Simulation summary

an O vacancy with 2 N in place of 2 O beside it near the interface of amorphous Al2O3 on amorphous InGa3Zn2O8, 0.3 Å into the amorphous InGa3Zn2O8 from interface 1 by HISS (remark: one site in one model; includes a wider rearrangement of the stack; the same calculation in HSE06 missed its lab check) => ε(+3/0) − E_VBM, a-InGa3Zn2O8 2.66 eV
gaseous SiHF2I, name: difluoroiodosilane by r2SCAN-D4//ωB97X-D3(BJ) (remark: not checked against measurements) => electron affinity E(optimized neutral) − E(optimized anion) 0.65 eV, VDE of the anion 2.49 eV
amorphous indium-zinc oxide (1:2 In:Zn), O atom (neighbours Zn at 1.97 Å (which has 4 O), Zn at 2.03 Å (5 O), In at 2.18 Å (5 O), In at 2.26 Å (6 O); 2.44 Å from the defect) at interstitial H (charge 0; as H on metal; nearest metals Zn at 1.7 Å, Zn at 1.8 Å, In at 2.3 Å, In at 2.7 Å and Zn at 3.5 Å) by r2SCAN (remark: a learned potential made the glass; this form is never the stable one in HSE06) => isotropic ¹⁷O hyperfine constant a_iso -27.0 MHz, oxygen-17 principal hyperfine parameter A of smallest magnitude -13.7 MHz, intermediate-magnitude principal component of the oxygen-17 hyperfine interaction -13.7 MHz, largest-magnitude principal value of the ¹⁷O hyperfine tensor -53.5 MHz
amorphous indium-gallium oxide (3:1 In:Ga), O atom (bonded to 3 In at 2.06 to 2.14 Å), quenched, defect-free, sample ID 2 by r2SCAN with semicore states (remark: such values missed their lab check; a learned potential made the glass) => electric quadrupole coupling constant C_Q of the O-17 nucleus -3.02 MHz
SiO2, struck O lattice atom, α-quartz type, PKA coordinated by 2 Si, 180-atom supercell, 0 K, recoil direction [-0.02 0.02 0.01 -1], 43° from the direction to a bonded neighbor, impact parameter 1.1 Å with the Si atom 1.2 Å ahead, PKA energy 22.6 eV, single trajectory by r2SCAN molecular dynamics => ΔE_pot at 27.8 fs (relative to the pristine crystal) 14.63 eV, ΔE_pot at 41.33 fs (relative to the pristine crystal) 15.92 eV, ΔE_pot at 64.57 fs (relative to the pristine crystal) 17.68 eV, ΔE_pot at 93.65 fs (relative to the pristine crystal) 16.30 eV, ΔE_pot at 141.48 fs (relative to the pristine crystal) 15.27 eV, ΔE_pot at 208.79 fs (relative to the pristine crystal) 13.83 eV
NiSi (space group Pnma), isolated 0.77 nm thick (100) slab, 12-atomic-layer slab, Si-terminated on both sides, unrelaxed spacing of 0.87 Å to the subsurface Ni layer, ordered N adlayer (5.4 atoms/nm²) on the top surface, T = 300 K, transport along [010], projected onto atomic spheres by r2SCAN (remark: partly reconstructed from the ideal cut) => relative contribution of atomic layer 12 from the top (silicon) to the ballistic conductance 4.6 %
a-InGaZnO4 model prepared by cooling at 270 K/ps, In atom (bonded to 6 O; 3.70 Å from the defect) at an O vacancy holding two H (charge +2; as one H on metal and a hydroxyl; the missing O was bonded to 2 In, 1 Ga and 1 Zn; nearest metals Ga at 1.7 Å, Zn at 2.2 Å, In at 2.3 Å, In at 2.3 Å and In at 3.7 Å) by r2SCAN (remark: such values missed their lab check, which had only other elements; a learned potential made the glass) => C_Q(¹¹⁵In) 191 MHz, η (EFG) 0.33
isolated slab with 8 metal-atom layers built from bulk ferroelectric Pca21 ZrO2 in the (110) orientation, bulk P along [001], NH-substituted surfaces (1 O replaced per 37 Å² on each) by HSE06 on r2SCAN+rVV10 geometries (remark: not checked against measurements; sensitive to the arrangement of H; the k-mesh can miss a band edge) => electron affinity from the bulk CBM, averaged over both surfaces 1.19 eV
scission of CH3NCH2* into CH2NCH2* and H* on the (011) face of PtSi terminated by Si (axes b < a < c) by optB88-vdW//rev-vdW-DF2 (remark: not checked against measurements) => energy change of the surface reaction, each species adsorbed on its own 0.39 eV
nitrogen-doped diamond (Fd-3m, 1.56% of C sites substituted, 2.8×10²¹ cm⁻³), periodic doping, neutral charge state, lattice vectors held at pristine r2SCAN values, 3m symmetry at the dopant, SOC off by r2SCAN (remark: not checked against measurements) => total spin moment per impurity 1 μB, magnetisation projected onto the N atom 0.17 μB, spin magnetic moment on the atoms coordinating N 0.41 μB
amorphous phase of In-Ga-Zn-O with 2:1:1 cation stoichiometry, O atom (bonded to 2 In and 2 Ga; to 1 In and 2 Ga without the defect; 2.87 Å from the defect) at an O vacancy (charge +2; the missing O was bonded to 2 In and 1 Ga; nearest metals In at 2.3 Å, Ga at 2.4 Å, In at 2.4 Å, In at 2.7 Å and Ga at 3.5 Å) by r2SCAN (remark: not checked against measurements; a learned potential made the glass; includes a lasting rearrangement of the glass; without the cell's charged background, about 0.2 eV higher per unit of positive charge; with the core hole its sign may differ) => initial-state chemical shift of the O 1s binding energy from its mean in the defect-free film 0.06 eV, initial-state O 1s core-level binding energy shift relative to the same atom in the defect-free structure 0.43 eV
bare Cu(111) vs. hydroxylated m-ZrO2(-111), σ(μ-OH) = 4.5 nm⁻², initial uptake of HfCl4 after the inhibitor (dimethylamino)trimethylsilane (100 Pa; a full layer wherever it stays), 10 Pa precursor partial pressure by transition-state theory on rev-vdW-DF2//r2SCAN+rVV10 (no better than guessing on published processes) (remark: this method missed its lab check on sticking probabilities; first steps on ideal surfaces, not a film's selectivity; the limits are for a further step that takes 1 s or no time; this approach missed its lab check on selectivity) => lower limit of log_10[R_uptake(Cu(111))/R_uptake(ZrO2)] at 150 °C 5.0, upper limit of log10 of the uptake rate on Cu(111) over that on ZrO2 at 150 °C 13.8
reaction Mo((CH3)3CN)2(N(CH3)2)2* → Mo((CH3)3CN)(N(CH3)2)2* + (CH3)3CN* on Mo(110) precovered with 9.1 O per nm², slab area 1.75 × 10⁻¹⁴ cm² per cell by optB88-vdW//rev-vdW-DF2 (remark: this method puts whole depositions too far uphill; the layer rearranges into a higher form than its reference, and a lower one may exist) => energy change of the surface reaction, each species adsorbed on its own -2.27 eV
reaction MoO(OH)2(g) + e⁻ → Mo(OH)2⁻(g) + O(g) by r2SCAN-D4//ωB97X-D3(BJ) (remark: not checked against measurements; a ground state's spin is unsure) => reaction threshold energy from thermochemistry at 0 K 6.31 eV
AlN (space group P63mc), ordered alloy with Y substituting for 1 of 8 Al atoms, wurtzite phase, neutral Al7YN8 cell with P3m1 symmetry, under uniaxial tensile stress in the [0001] direction by r2SCAN (remark: on a k-mesh that may miss the band edges) => calculated band gap at 12.5% tensile strain (highest occupied to lowest unoccupied level, zero if the solute adds carriers) 2.64 eV, calculated band gap at 13.8% tensile strain (highest occupied to lowest unoccupied level, zero if the solute adds carriers) 2.55 eV, calculated band gap at 15% tensile strain (highest occupied to lowest unoccupied level, zero if the solute adds carriers) 2.86 eV
Si44N62H26 model of a-SiN:H with 20% hydrogen content, one H2O molecule, at the migration bottleneck of one glass model, centred 0.62 Å from the nearest atom before gas insertion, tightest contact 1.40 Å from guest H to host H by transition-state theory on r2SCAN+rVV10 (remark: not checked against measurements; the glass is a bond-switching model; may hold only below about 10^1 Pa; for the intact gas, which may also react with the glass; uncertain by an order of magnitude or more; a real film may be far more permeable) => decadic logarithm of the gas permeability coefficient in mol·m⁻¹·s⁻¹·Pa⁻¹ for that cell at infinite dilution and 25 °C -44.0